formula; space group; method; remark; enthalpy of mixing ΔH_mix from the Imm2 end members Al5N2P3 and Al5N2Sb3 [meV/atom]
Al5N2SbP2; Cm; HSE06; doubtful: it includes the strain energy of another functional's geometry; 13.04